Computed values

Q: What does HSE06 give for Sr₂AlInBi₄ (Pmma, No. 51) (remark: doubtful: it includes the strain energy of another functional's geometry)?
A: The ΔEf is -0.39 eV per atom.

Q: What does PET-MAD-S 1.6 (machine-learned potential) give for La₄Po₃Te (Pm3̄m, No. 221)?
A: The ΔEf is -1.58 eV per atom.

Task: estimate the PBEsol result for Zr6FeSn2 (P-62m).
Answer: ΔEf -0.46 eV per atom

Task: estimate the r2SCAN result for Sr2CaCu3O6 (C2/m).
Answer: ΔEf -1.94 eV per atom

Task: estimate the MS-PBEl result for Y₅AgIn₄ (P4/mmm, No. 123) (remark: doubtful: it includes the strain energy of another functional's geometry).
Answer: ΔEf -0.56 eV per atom

Task: estimate the r2SCAN result for La₂Zn₂AsSbO₂ (P4mm, No. 99).
Answer: ΔEf -2.01 eV per atom

Q: What does r²SCAN+rVV10 give for CrZrTaC₃ (Imm2, No. 44)?
A: The ΔEf is -0.55 eV per atom.

Task: estimate the PET-MAD-S 1.6 (machine-learned potential) result for SrCaMgAsSb (Cmc21).
Answer: ΔEf -1.21 eV per atom

Q: What does PET-OMat-S (machine-learned potential) give for Fe₄Co₃Ni₉ (R3̄m, No. 166)?
A: The ΔEf is -0.07 eV per atom.

Q: What does PBEsol give for Hf₃RuPd₂ (P4/mmm, No. 123)?
A: The ΔEf is -0.67 eV per atom.

Task: estimate the PET-MAD-S 1.6+D3(BJ) (machine-learned potential) result for Bi2Sb2S3Te3 (P2/m).
Answer: ΔEf -0.30 eV per atom

Q: What does r2SCAN give for ordered Ge₃.₅Si₂.₅C (R3m, No. 160)?
A: The ΔEf is 0.36 eV per atom.